Computed values

| crystal | space group | system | expt. | functional | result |
|---|---|---|---|---|---|
| LaYAu$_{2}$Bi$_{4}$ | P4mm | [100] axis strained uniaxially by +1% | - | revPBE | theoretical energy band gap 0.00 eV |
| cubic CsPbCl$_{3}$ | Pm$\bar{3}$m | - | - | r2SCAN+D3(BJ) | m$_{e}$* 0.27 m_0 |
| jadeite (NaAlSi$_{2}$O$_{6}$) | C2/c | (001)-plane biaxial strain: -1.5% | - | mBJ | m$_{e}$* 0.49 m_0 |
| CuCoAl$_{2}$ | P4/mmm | - | - | DFT-PBEsol | density of states within about 0.2 eV of the Fermi energy 0.515 states/eV per atom; average v$_{F}$ 4.676 10⁵ m/s |
| In$_{2}$GaSb$_{3}$Se$_{9}$ | - | ultrathin sheet | - | DFT-PBEsol | harmonic mean of the directional hole effective masses 0.374 m_0 |
| ordered Ge$_{0.2}$Si$_{0.8}$ | R3m | [11$\bar{2}$0] axis strained uniaxially by +1.5% | - | SevenNet-l3i5 (machine-learned potential) | strain-induced change in total energy 1.746 meV per atom; uniaxial stress σ (positive in tension) 1.775 GPa |
| α-Fe$_{2}$O$_{3}$ | R$\bar{3}$c | opposite spins on successive (10$\bar{1}$0) layers | Fe2O3 (α, corundum, R-3c): ordered moment 5 μB (for Fe, approximate, neutron diffraction) | DFT-PBEsol | largest single-site spin moment (m$_{max}$) 3.318 μ_B; E − E$_{FM}$ (reference started ferromagnetic) 82.17 meV per Fe atom |
| LaNiZn$_{2}$ | Cmmm | - | - | DFT-PBEsol | maximum first-shell bond length around lanthanum 3.382 Å |
| HfVS$_{4}$ | - | ultrathin sheet, +1.6% in-plane uniaxial strain perpendicular to the shortest lattice vector, other dimensions fixed | - | DFT-PBE | workfunction 5.94 eV |
| AlCu | P$\bar{1}$ | [001] axis strained uniaxially by -2% | - | EAM (force field) | strain-induced change in total energy 2.385 meV per atom; uniaxial stress σ (positive in tension) -2.331 GPa |
| ScInNb$_{2}$S$_{4}$Se$_{4}$ | - | ultrathin sheet, under an in-plane biaxial strain of +2% | - | rVV10 | strain-induced change in total energy 4.812 meV per atom; mean in-plane 2D stress (positive = tensile) 1.004 N/m |
| WSi$_{2}$C$_{3}$ | P3m1 | - | - | DFT-PBEsol | density of states within about 0.4 eV of the Fermi energy 0.264 states/eV per atom |